Compound, Case, Functional, Remark, ¹⁷O quadrupole coupling C_Q (eQV_zz/h) [MHz]
"a-InGaZnO₄ (low density, 4.75 g/cc)", "O atom (bonded to 2 In and 1 Ga; 3.99 Å from the defect) at an O vacancy holding two H (charge +2; as one H on metal and a hydroxyl; the missing O was bonded to 1 Ga and 2 Zn; nearest metals Ga at 1.8 Å, Zn at 2.5 Å, Zn at 2.8 Å, In at 3.1 Å and Ga at 3.7 Å)", LAK on r2SCAN geometries, such values missed their lab check; a learned potential made the glass, 4.08